Computed values

When MAX-phase V2CGe is calculated with SG4, the E_f is -0.61 eV atom⁻¹.

We ran HISS on Ir2CoAl3 (P4/mmm) and found that its frequency of the lowest Γ-point optical mode (negative values denote imaginary frequencies) is 99.10 cm^-1.

We ran SG4 on CaSn2Se3 (Immm) and found that its hole effective mass mh* harmonically averaged over directions is 0.137 m_0.

We ran DFT-PBEsol on LaTaSi (P4/nmm) (remark: without LO-TO splitting) and found that its highest Γ-point phonon frequency is 325 cm^-1.

When RbKIn2PbSn (Imm2) is calculated with DFT (LDA) (remark: doubtful: it includes the strain energy of another functional's geometry), the E_f is -0.24 eV atom⁻¹.

When Cs2BaCaZnSe4 (Cm) is calculated with PBEsol+D3, the theoretical smallest direct gap is 1.699 eV.

We ran hybrid DFT (HSE06) on TiCo2Al2 (I4/mmm) (remark: doubtful: it relaxed to a cell whose proportions differ from the given one's by over 8%) and found that its theoretical band gap is 0.00 eV.

When CaFe2Si2N (I4/mmm) is calculated with DFT-PBEsol, the theoretical band gap is 0.00 eV.